Calculated properties

According to LDA, rhombohedral ordered In0.25Ga0.5Al0.25Sb (space group R3m) (remark: without LO-TO splitting) has a highest Γ-point phonon frequency of 323 cm⁻¹.
At the PET-MAD-S 1.6 (machine-learned potential) level, monoclinic CaPtAs2O8 (space group C2/m) (+2% equibiaxial strain in (001), other strain components zero) shows a strain energy of 6.052 meV per atom and a mean in-plane stress (negative in compression) of 3.646 GPa.
At the PET-OMat-S (machine-learned potential) level, LiAgAl2Te4 (space group I-42m) shows a V/N of 31 A^3/atom.
According to SevenNet-l3i5 (machine-learned potential), rhombohedral RuAuBi2O6 (space group R3) (remark: doubtful: the cell is unstable against strain in DFT) has a single-crystal elastic constant C11 of 86.60 GPa, a single-crystal elastic constant C12 of 144.8 GPa, a single-crystal elastic constant C13 of 42.61 GPa, a single-crystal elastic constant C33 of 35.31 GPa and a single-crystal elastic constant C44 of 16.89 GPa.